{"compound": "LiIn2F6", "space_group": "P321", "method": "LAK", "remark": "doubtful: it includes the strain energy of another functional's geometry", "formation energy from the elements [eV atom⁻¹]": -2.83}
{"compound": "orthorhombic Ga4AlAsSb4", "space_group": "Imm2", "method": "PET-OMat-S (machine-learned potential)", "formation energy from the elements [eV atom⁻¹]": -0.16}
{"compound": "tetragonal Ba2ZrGeO6", "space_group": "P4/mmm", "method": "r²SCAN", "formation energy from the elements [eV atom⁻¹]": -3.04}
{"compound": "monoclinic Y2In2SeS5", "space_group": "Cm", "method": "rev-vdW-DF2", "formation energy from the elements [eV atom⁻¹]": -1.37}
{"compound": "trigonal Pb5ZnSTe5", "space_group": "P3m1", "method": "r2SCAN-L", "formation energy from the elements [eV atom⁻¹]": -0.37}
{"compound": "Nb3MoAl4", "space_group": "P-1", "method": "vdW-DF2", "remark": "doubtful: it includes the strain energy of another functional's geometry", "formation energy from the elements [eV atom⁻¹]": -0.14}
{"compound": "rhombohedral Cu3CdO4", "space_group": "R-3m", "method": "SevenNet-0 (machine-learned potential)", "formation energy from the elements [eV atom⁻¹]": -0.54}
{"compound": "monoclinic PbCdSn2TeSe3", "space_group": "C2", "method": "r²SCAN", "formation energy from the elements [eV atom⁻¹]": -0.47}
{"compound": "tetragonal Sr2TiPt4Ga3", "space_group": "P-4m2", "method": "PBEsol", "formation energy from the elements [eV atom⁻¹]": -0.82}
{"compound": "orthorhombic Hg2Sn2STe3", "space_group": "Pmmm", "method": "optB88-vdW", "remark": "doubtful: it includes the strain energy of another functional's geometry", "formation energy from the elements [eV atom⁻¹]": -0.21}
{"compound": "triclinic CuCoBr2I2", "space_group": "P1", "method": "PBEsol", "formation energy from the elements [eV atom⁻¹]": -0.34}
{"compound": "trigonal TlCdCrBr6", "space_group": "P312", "method": "rSCAN", "remark": "doubtful: it includes the strain energy of another functional's geometry", "formation energy from the elements [eV atom⁻¹]": -1.14}